formula & space group & system & theory & remark & result \\
\hline
HfZrO4 & Cmmm & Rh on Zr's site & HSE06 & a charge may not be stable; a further charge may be stable & highest stable charge q 2 e \\
Ta3N5 & Cmcm & Ba_{Ta}, Wyckoff position 4c, coordinated by 6 N at an average distance of 2.08 Å & DD-RSH-CAM & a further charge may be stable & highest stable charge q 1 e; minimum stable charge state -3 e \\
MgZnSe2 & P-4m2 & B on Mg's site, an ordered alloy & DD-RSH-CAM & this method missed its lab check & highest stable charge q 1 e; minimum stable charge state -1 e \\
ordered AlSb0.5As0.5 & P-4m2 & Ti_{Al}, chemically ordered alloy & r²SCAN+rVV10 with HSE06 band edges & this method missed its lab check & highest stable charge q 1 e \\